Crystal & Symmetry & System & Theory & DOS within ~0.4 eV of EF [states/eV per atom] \\
\hline
SrPt3 & R-3m, rhombohedral & neutral Vac_Sr (16-fold site), 36-atom supercell & HSE06 & 0.426 \\